Calculated properties

At the r²SCAN+rVV10 level, R3m MoS2(0001) on P-6m2 InSe(0001) shows a work of separation of 0.27 J/m2, a shortest nearest-neighbour distance across the interface of 3.40 Å and an interface dipole (ID) of 0.01 eV.
According to r²SCAN with HSE06 band edges, a crystalline Ta3Mo/a-Al2O3 gate stack, interfacial oxygen 7 nm⁻² (remark: a learned potential made the glass; doubtful) has a hole barrier height of 4.144 eV.
At the r²SCAN+rVV10 level, Si3N4(10-10) [P63/m] with a PbSe(111) [Fm-3m] overlayer shows a work of separation of 1.51 J/m2, a shortest nearest-neighbour distance across the interface of 2.21 Å and an interface dipole (ID) of -2.02 eV.
At the r²SCAN+rVV10 level, 1L-MoS2/1L-PbI2 shows an E_b of 11.83 meV Å⁻², an interlayer distance of 3.591 Å and an interfacial dipole shift of 0.08 eV.
According to HSE06 with spin–orbit coupling, AlAs0.5Sb0.5/In0.1875Ga0.8125As0.375Sb0.625 on InAs0.5625P0.4375(001) has a conduction band step from the first layer to the second layer of -0.483 eV, a valence band step from the second layer to the first layer of -0.558 eV, a calculated bandgap of the first layer of 1.465 eV and a calculated bandgap of the second layer of 0.424 eV.
At the r²SCAN level, the Si(001)–TiSi2 interface, with segregated Ge shows an interfacial energy per unit area (γ_int) of 1.54 J/m2.
According to r²SCAN with HSE06 band edges, the Si(111)–α-FeSi2 interface, with segregated As (remark: this method failed its lab check) has an electron barrier height of 0.50 eV and a hole barrier height of 0.62 eV.
At the HSE06 with spin–orbit coupling level, the AlAs/Ga0.5In0.5As heterojunction on AlAs(001) shows a conduction band step from the first layer to the second layer of -0.483 eV, a valence band step from the second layer to the first layer of -0.742 eV, a calculated bandgap of the first layer of 1.992 eV and a calculated bandgap of the second layer of 0.767 eV.
According to r²SCAN+rVV10 with dielectric-dependent hybrid r²SCAN band edges, CdGeAs2(110) [I-42d] deposited on AgInS2(110) [I-42d] (remark: not checked against measurements) has a valence band step from the substrate to the film of 1.02 eV and a conduction band step from the substrate to the film of -0.28 eV.
According to r²SCAN+rVV10, the CuPd(110)/sinoite-structured Si2N2O(010) interface has an interfacial distance of 1.71 Å.
According to r²SCAN+rVV10, Pm-3m HfRu(110) on R3c BiFeO3(11-20) has a shortest nearest-neighbour distance across the interface of 2.03 Å and an interface dipole (ID) of -0.57 eV.
At the r²SCAN+rVV10 level, F-43m CdS(110) on F-43m InP(110) shows a work of separation of 1.39 J/m2, a smallest atom-to-atom distance between the two slabs of 2.52 Å and an interfacial dipole step Δ_dip of 0.20 eV.
At the r²SCAN with HSE06 band edges level, the Si(110)–Ni2Si interface, with segregated Te (remark: this method failed its lab check) shows an electron barrier height of 0.12 eV and a hole barrier height of 1.00 eV.
At the r²SCAN with HSE06 band edges level, a crystalline HfTiC2/a-ZrO2 gate stack (remark: a learned potential made the glass; doubtful) shows a hole barrier height of 3.248 eV.
According to r²SCAN+rVV10 with HSE06 band edges, Cu3NbSe4(100) [P-43m] covered by PtGe2(010) [Pnnm] (remark: this method failed a lab check: a barrier's change between two metals on one substrate) has an electron barrier height of 0.78 eV and a hole barrier height of 1.37 eV.
At the r²SCAN+rVV10 level, RbDyO2(0001) [R-3m] with a Nb4AlC3(0001) [P63/mmc] overlayer shows a shortest nearest-neighbour distance across the interface of 3.88 Å and an interface dipole (ID) of 3.14 eV.
At the r²SCAN with HSE06's opening level, an a-SiO2/largely crystalline HfO2 stack with a dipole layer of VO_x (remark: a learned potential made the glass) shows a calculated electronic band gap of the slab model of 2.964 eV.
At the r²SCAN level, W5Si3 on InGaAs2(110) shows an interfacial energy per unit area (γ_int) of 1.60 J/m2.
According to r²SCAN with HSE06 band edges, a largely disordered AlY/a-Al2O3 gate stack, interfacial oxygen 4.5 nm⁻² (remark: a learned potential made the glass; doubtful) has a hole barrier height of 5.298 eV.
According to r²SCAN+rVV10 with HSE06 band edges, HfS2(0001) [P-3m1] deposited on Dy2O3(110) [Ia-3] (remark: 4f levels left out) has a valence band step from the substrate to the film of -0.11 eV and a conduction band step from the substrate to the film of -3.76 eV.
According to r²SCAN+rVV10, Os(0001) on Pt2Si(101) (ThH2 structure) has a work of separation of 3.50 J/m2, an interfacial work of adhesion (bounded above by 2γ of the metal) of 3.50 J/m2, an angle of contact of 92 degrees and an interfacial distance of 2.13 Å.
According to r²SCAN+rVV10, InP(110) [F-43m] with a MnPt(001) [P4/mmm] overlayer has a shortest nearest-neighbour distance across the interface of 2.37 Å and an interface dipole (ID) of 0.69 eV.
At the r²SCAN with hybrid band edges level, a-Al2Hf2O7 deposited on 4H-SiC (remark: a learned potential made the glass) shows a valence band step from the insulator to the semiconductor of 2.27 eV.
According to r²SCAN+rVV10 with HSE06 band edges, BN(110) [F-43m] covered by Mo3Te4(01-12) [R-3] (remark: this method failed a lab check: a barrier's change between two metals on one substrate) has an electron barrier height of 3.39 eV and a hole barrier height of 2.40 eV.
At the r²SCAN+rVV10 level, the Pt(111)/HfO2(101) (tetragonal zirconia type) interface (remark: this method failed a lab check: a work of adhesion's change between two substrates) shows a work of separation of 1.30 J/m2, an interfacial work of adhesion (bounded above by 2γ of the metal) of 1.30 J/m2 and an angle of contact of 112 degrees.
At the r²SCAN+rVV10 with HSE06 band edges level, SiO2(001) [P41212] covered by PdGe(101) [Pnma] (remark: this method failed a lab check: a barrier's change between two metals on one substrate) shows an electron barrier height of 3.82 eV and a hole barrier height of 3.73 eV.
At the r²SCAN+rVV10 with HSE06 band edges level, AlGaN2(010) [Pmc21] [wurtzite (10-10)] deposited on TbPO4(110) [I41/amd] (remark: 4f levels left out) shows a valence band step from the substrate to the film of 2.03 eV and a conduction band step from the substrate to the film of -1.49 eV.
According to r²SCAN+rVV10 with HSE06 band edges, LiTa3O8(110) [C2/c] deposited on Ba3SiO5(112) [I4/mcm] has a valence band step from the substrate to the film of -3.24 eV and a conduction band step from the substrate to the film of -3.27 eV.
According to r²SCAN with HSE06 band edges, a crystalline Ni3Ta/a-HfO2 gate stack, interfacial oxygen 4.5 nm⁻² (remark: a learned potential made the glass; doubtful) has a hole barrier height of 3.629 eV.
At the r²SCAN with hybrid band edges level, a-P0.7Hf0.3O2.35 deposited on GaN (remark: a learned potential made the glass; this method failed a lab check: barrier for electrons) shows a conduction band step from the semiconductor to the insulator of 3.944 eV.
At the HSE06 with spin–orbit coupling level, the GaAs/AlP0.125As0.875 heterojunction on GaAs(001) shows a conduction band step from the first layer to the second layer of 0.034 eV, a valence band step from the second layer to the first layer of 0.635 eV, a calculated bandgap of the first layer of 1.304 eV and a calculated bandgap of the second layer of 1.974 eV.
According to r²SCAN with HSE06 band edges, YIn on GaN(000-1) (remark: this method failed its lab check) has an electron barrier height of 0.48 eV and a hole barrier height of 2.67 eV.